First-principles data

crystal & space group & system & functional & remark & formation energy from the elements [eV/atom] \\
\hline
Pt$_{2}$V$_{2}$S$_{6}$TeSe & P1 & ferromagnetically ordered & r²SCAN+D3(BJ) & - & -0.70 \\
ordered InSe$_{0.5}$S$_{0.5}$ & Cm & - & PET-OMat-S+D3(BJ) (machine-learned potential) & doubtful: it relaxed to a cell whose proportions differ from the given one's by over 8% & -0.55 \\
MoWNbTa & P$\bar{4}$3m & - & rev-vdW-DF2 & doubtful: it includes the strain energy of another functional's geometry & -0.11 \\
Pt$_{3}$Se$_{2}$ & R32 & - & rev-vdW-DF2 & - & 0.02 \\
V$_{8}$Ti$_{3}$HfN$_{4}$ & I4mm & - & r2SCAN & - & -1.01 \\
ZrNbSn2Te8 & Pm & - & MS0 & doubtful: it includes the strain energy of another functional's geometry & -0.35 \\
Mn$_{5}$Ti$_{4}$Y & P4/mmm & - & r2SCAN & doubtful: it includes the strain energy of another functional's geometry & 0.00 \\
MnCo$_{2}$La$_{6}$ & P$\bar{3}$1m & - & r2SCAN & - & 0.25 \\